We ran vdW-DF2 on ScPdGa [P-6m2] and found that its formation energy per atom is -0.71 eV per atom. We ran DFT-HSE06 on Pb2Ge3C [Imm2] (remark: without LO-TO splitting) and found that its maximum zone-center phonon frequency (no LO-TO splitting) is 599 cm-1. We ran DFT-r2SCAN on Hg8Se5Te3 [P3m1] and found that its crystal density is 7.782 g cm⁻³, its mean NN distance is 2.717 Å, its lattice constant a is 4.475 Å, its cell length c is 29.31 Å and its average Hg-site bond length (4 nearest neighbors) is 2.745 Å. We ran r2SCAN+D3(BJ)-ATM on Ca3Ta2O8 [C2/m] and found that its static k value is 16.0.